Formula, Symmetry, System, Theory, Remark, Result
the gas-phase ion-pair formation e⁻ + Ge(OMe)3 → Ge(OMe)2⁻ + OCH3⁺ (rearranged) + e⁻, -, -, PBE0-D3(BJ)//ωB97X-D3(BJ), not checked against measurements, minimum energy thermochemically required for the reaction at 0 K 8.49 eV
bare RuAl(110), -, "surface Ru atom (bonded to H, 6 Al and 4 Ru, and to Al of the adsorbate; 0.1 Å above the adsorbate-free surface's top heavy atom; one of 2 alike) beside intact adsorbed AlH3(NMe3), coverage 1.00 per nm²", r2SCAN on r2SCAN+rVV10 geometries, "partly dissociated, with a bond stretched by over 18%", ground-state partial charge on Ru from Bader analysis -1.96 e; q_Bader(Ru) with the core hole (hole charge included) -1.78 e
wurtzite indium nitride, -, tantalum interstitial, DD-RSH-CAM + a hydrogenic model with r2SCAN's band mass, "an unsure finite-size correction; a lower state may be missing; spin-orbit coupling matters here, and is left out; less sure for a partly filled d or f shell; this method missed its lab check", (4+/3+) transition level above the valence band 0.60 eV; (4+/3+) transition level below the conduction band 0.09 eV; (3+/2+) triple donor level above the valence band 0.63 eV; (3+/2+) triple donor level below the conduction band 0.05 eV; (2+/+) double donor level above the valence band 0.66 eV; (2+/+) double donor level below the conduction band 0.02 eV
amorphous InGaZnO4, -, "In atom (bonded to 4 O and 1 H; to 5 O without the defect; 2.04 Å from the defect) at an O vacancy holding one H (charge +1; as H on metal; the missing O was bonded to 1 In and 3 Zn; nearest metals Zn at 1.9 Å, Zn at 2.0 Å, In at 2.0 Å, Zn at 2.8 Å and Zn at 3.3 Å)", LAK on r2SCAN geometries, "such values missed their lab check, which had only other elements; a learned potential made the glass; includes a lasting rearrangement of the glass", quadrupole coupling constant C_Q of ¹¹⁵In 214 MHz
gaseous Rh(dmae), -, name: (2-dimethylaminoethoxo)rhodium, r2SCAN-D4//ωB97X-D3(BJ), not checked against measurements; a ground state's spin is unsure, vertical IP 6.17 eV; ionization energy (adiabatic) 6.01 eV; adiabatic electron affinity 0.61 eV; vertical electron detachment energy of the anion 0.72 eV
a-Si3N4, -, "reaction Si-N + H2 → Si-H + H-N of one molecule with one Si-N bond, one bond chosen as representative, 1.74 Å long, coordination 4 N at the attacked Si and 3 Si at the leaving N, angles to the bond at that N 93° and 145°", rev-vdW-DF2 on r2SCAN+rVV10 geometries, not checked against measurements; a learned potential made the glass, encounter complex energy relative to the infinitely separated molecule and glass 1.25 eV
a-SiCN:H with 21 at.% H (modeled as Si46N32C26H28), -, "one CO molecule, in the ring of 9 Si, 4 C and 5 N atoms forming one cell's bottleneck, centered 1.4 Å from the closest atom of the undeformed glass, with a closest contact of 1.93 Å between O and H", rev-vdW-DF2 on r2SCAN+rVV10 geometries, "not checked against measurements; the glass is a bond-switching model; for the intact gas, which may also react with the glass", "permeation barrier (highest point on the lowest-barrier path through the glass, relative to the free gas) 2.27 eV; diffusion barrier (highest point on the lowest-barrier path through the glass, relative to the lowest-energy site) 2.08 eV"
clean Ru(0001), -, "reaction Ru(EtCp)2 → C14H17Ru* + H* (by C-H scission; Ru(EtCp)2 = bis(ethylcyclopentadienyl)ruthenium) at a full inhibitor layer of pentanenitrile (bound by BuCN → C5H8N* + ½ H2; 2.5 per nm²), 1.57 nm² supercell", rev-vdW-DF2//r2SCAN+rVV10, not checked against measurements; an unconfirmed saddle, "apparent activation energy relative to the separated reactants 0.32 eV; activation barrier from the adsorbed state 1.09 eV; inhibitor-induced shift in transition-state energy (inhibited minus uninhibited surface, each at its best site) 2.15 eV"
aqueous SiH2(OH)-SiH(SiH3)2, -, before any attack on the bond shown by the dash, ωB97M-V/SMD//B3LYP-D4, -, WBI(Si–Si_leaving) 0.95; charge of the central Si in Knizia's intrinsic atomic orbital scheme 0.90 e; leaving Si atom charge (IAO) -0.05 e; ε_HOMO -9.493 eV; LUMO energy (may be a diffuse state) 0.696 eV
gaseous TaCl4(acac), -, name: (acetylacetonato)tetrachlorotantalum, B2GP-PLYP-D3(BJ)//ωB97X-D3(BJ), not checked against measurements, vertical IP 9.61 eV; ionization energy (adiabatic) 8.98 eV; vertical EA 1.84 eV; adiabatic electron affinity 2.29 eV; vertical electron detachment energy of the anion 2.60 eV
clean Co(0001), -, "F atom (bonded to C; one of 6 alike) of intact adsorbed hexafluorobutadiene, areal coverage of 1.19 per square nanometer", r2SCAN on r2SCAN+rVV10 geometries, -, ground-state partial charge on F from Bader analysis -0.65 e; q_Bader(F) with the core hole (hole charge included) 0.02 e; core-hole-induced increase in the adsorbate's Bader electron count (overestimates CT) 0.79; full span of initial-state F 1s XPS shifts within the set of like atoms (highest − lowest) 0.34 eV
Ge–O bond scission by HCl in water for GeH2(GeH3)–OH (a cluster model of Ge), -, associative route in 1 M pre-associated etchant with 3 extra explicit solvent waters, B3LYP-D4/C-PCM, this method missed its lab check, Gibbs free energy increase at 25 °C between the two points that define the ωB97M-V barrier 25.4 kJ mol⁻¹
"O-deficient, Lu-doped monoclinic ZrO2 (P21/c), 6.25% of cation sites holding Lu and 1.56% of O sites empty for charge neutrality", -, "lattice-matched to the polar phase's (001) plane under -2% biaxial strain, own minimum-energy orientation, cation disorder from a single Zr30Lu2O63 SQS", r2SCAN+rVV10, -, density (ρ) 6.212 g/cm³; effective polar optical phonon frequency 365 cm^-1
conversion of Al(CH3CH(CH2)CH3)(acac)* to Al(acac)* plus CH3CH(CH2)CH3* on a CoAl(110) slab with a mixed Al/Co top layer, -, acac: acetylacetonate, r2SCAN+rVV10//rev-vdW-DF2, this method puts whole depositions too far uphill; the program warned about an electronic state; the slab's lower magnetic state isn't used, "reaction energy relative to isolated adsorbed species, without coadsorbate interactions 0.14 eV"
copper, "Fm-3m, cubic", "diffusion of interstitial nitrogen, at the highest-energy saddle point for 3D diffusion, N coordinated by 4 Cu", DFT (r2SCAN), -, "energy ħω of the lower of the two N modes transverse to the diffusion path (frozen lattice) 72 meV; ħω of N (stiffer of two modes perpendicular to the path, fixed host) 72 meV"
H2PO4⁻-assisted hydrolysis of the Si–N bond in SiF3-N(SiH3)2 (a silicon nitride cluster model) in aqueous solution, -, "3 added explicit waters, c(etchant) = 1 mol/L, along the associative path", LC-ωPBE-D3(BJ)/SMD//B3LYP-D4, "this method missed its lab check; the change with temperature is unreliable; another path, with a much lower barrier, may be taken instead; ωB97M-V's Si-N barriers are far below those from measured etch rates", log10 of the pseudo-first-order Eyring rate constant per bond in s⁻¹ at 80 °C and 1 mol/L etchant 5.3; log10 of the pseudo-first-order Eyring rate constant per bond in s⁻¹ at 160 °C and 1 mol/L etchant 5.5
aqueous-phase displacement of H2O from the [Pt(H2O)4]²⁺ ion by Cl⁻ to form [PtCl(H2O)3]⁺, -, -, ωB97M-V/SMD//B3LYP-D4 with 12 explicit outer waters, this method missed its lab check; the method's mean absolute error on like measurements is 1.8 log units, decadic logarithm of the complexation constant at 25 °C 5.7; standard Gibbs free energy change for the reaction at 25 °C -32.5 kJ mol⁻¹
gas-phase dissociative ionization e⁻ + [LiH]2 → LiH⁺ (as loosely held pieces) + LiH + 2 e⁻, -, -, PBE0-D3(BJ)//ωB97X-D3(BJ), not checked against measurements, minimum energy thermochemically required for the reaction at 0 K 9.62 eV
polar orthorhombic HfO2 (space group Pca2₁), -, "(111)-oriented film at +3% biaxial strain, lowest unconstrained polarization-switching path found for 32 formula units", r2SCAN+rVV10, -, transition-state cell volume normalised by the number of cation sites 34.11 Å^3; computed band gap (at the transition state) 4.89 eV
a-InZnO (In:Zn = 1:5), -, "Zn atom (bonded to 3 O; to 4 O without the defect; 3.99 Å from the defect) at an O vacancy (charge +2; the missing O was bonded to 4 Zn; nearest metals Zn at 1.9 Å, Zn at 2.0 Å, Zn at 2.1 Å, Zn at 2.5 Å and Zn at 2.9 Å)", LAK on r2SCAN geometries, such values missed their lab check; a learned potential made the glass, ⁶⁷Zn quadrupole coupling C_Q (eQV_zz/h) 49.8 MHz
gas-phase dissociative ionization e⁻ + SnMe2(tBu) → SnMe(tBu) + CH3⁺ + 2 e⁻, -, -, PBE0-D3(BJ)//ωB97X-D3(BJ), not checked against measurements, minimum energy thermochemically required for the reaction at 0 K 11.75 eV
amorphous SiO2 with 4.1 OH/nm², -, "band of the O-H stretch of OH bonded to Si (2 modes per cell) at the reacting site before the step O-H* + HfCl4 → O-HfCl3* + HCl, cell area 1.5 nm²", rev-vdW-DF2, "one small patch, and a learned potential made the glass", mean bond distance of the stretching bonds 0.970 Å
Σ5 (210)[001] symmetric tilt coincidence-site-lattice boundary in CsCl-type NiAl with Zr occupying the Ni site, -, 1 solute atom per 0.73 nm², RPBE, "not checked against measurements; a lower, rearranged form isn't counted", "segregation energy at the most stable site, relative to a substitutional site in bulk NiAl (negative = favorable segregation) -1.35 eV"
one extra H2O molecule (intact or dissociated into two OH groups) in amorphous In-Ga-Zn-O (In:Ga:Zn = 4:1:1), -, "at a site beside a void where it rests at charge 0 as two hydroxyls, with O bonded to In at 2.25 Å, In at 2.28 Å, In at 2.46 Å, and O bonded to In at 2.30 Å, In at 2.36 Å, In at 2.43 Å, In at 2.55 Å, Fermi level at the conduction band minimum, against water vapour", HSE06 (relaxed in HSE06), "a learned potential made the glass; not checked against measurements, and a related check on crystals missed; without dispersion; one site in one model", energy required to form the defect in charge state 0 -1.29 eV